- orthorhombic Ba3Ru2Sn7 (space group Cmmm): DFT-r2SCAN width of hyperbolic range 0.00 eV, mean interband ε2 from 800 to 2500 nm 40
- Sr3Ir4Ga2 (space group C2/m): DFT-r2SCAN bulk modulus 91 GPa
- MgMnGe2O6 (space group P21/c): r²SCAN+U hole mass (along b) 2.5 m_e, hole mass (at 17° from the normal to the bc plane) 5.2 m_e
- C15H8FNO2 (space group P-1): r²SCAN+rVV10 formation energy -0.20 eV per atom
- ScPS4 (space group P-1): r²SCAN+rVV10 field gradient Vzz (Sc) 1.68 ×10²¹ V/m², field gradient's asymmetry (Sc) 0.89, quadrupole coupling size (Sc) 8.96 MHz, highest NQR line (Sc) 1.76 MHz, field gradient Vzz (P) -1.64 ×10²¹ V/m², field gradient's asymmetry (P) 0.14
- triclinic Ag5Au4Sb (space group P-1), 121Sb Mössbauer spectrum: DFT-r2SCAN isomer shift against InSb (Sb) -2.39 mm/s, quadrupole coupling (Sb) 2.62 mm/s, field gradient Vzz (Sb) 5.98 ×10²¹ V/m², field gradient's asymmetry (Sb) 1
- orthorhombic ThCu5Sn (space group Pnma): DFT-r2SCAN states at Fermi level with spin-orbit coupling 0.29 per eV per atom
- tetragonal AgSbOSe (space group P4/nmm): r²SCAN shifted to the HSE06 gap calculated onset above band gap 0.71 eV, onset of direct absorption at 10 per μm 1.72 eV, direct absorption at 589 nm 18 per μm, efficiency of an ideal solar cell 0.5 μm thick by direct absorption 11.7 %
- monoclinic Ag7TaS6 (space group Pc): DFT-r2SCAN electron mass (at 9° from c) 0.26 m_e, electron mass (along b) 0.29 m_e, electron mass (at 9° from the normal to the bc plane) 0.39 m_e
- tetragonal yttrium diselenide (space group P4/nmm): DFT-r2SCAN mean Bader basin volume (Y) 14.8 Å³, mean Bader basin volume (Se) 27.0 Å³
- tetragonal AcFePH (space group P4/nmm): DFT-r2SCAN band centre from the Fermi level (filled shells, P 3p) -3.81 eV, electrons per atom (filled shells, H 1s) 1.1, band centre from the Fermi level (filled shells, H 1s) -4.32 eV
- orthorhombic LaY2Sn (space group Cmcm): DFT-r2SCAN net magnetic moment 0.25 μB per atom